Li5BiF8 (C2/m) | HSE06+BSE | binding energy of the lowest zero-momentum exciton: 2.045 eV | lowest optically allowed excitonic transition energy: 4.435 eV | refractive index n at 589 nm with electron-hole interaction: 1.612
As4BrKO6 (P6/mmm) | vdW-DF-C09 | calculated minimum direct band gap: 3.017 eV
N2ScTi (R-3m) | PET-MAD-S 1.6 (machine-learned potential) | isotropic shear modulus μ (Hill approximation): 170.2 GPa | Hill-averaged Young's modulus: 410.2 GPa | elastic constant C11: 451.4 GPa | elastic constant C12: 114.4 GPa | elastic constant C13: 127.3 GPa | elastic constant C33: 445.5 GPa
Cs3RbI4 (Cmmm) | r2SCAN (remark: without LO-TO splitting) | highest-frequency Γ mode without LO–TO splitting: 70 cm-1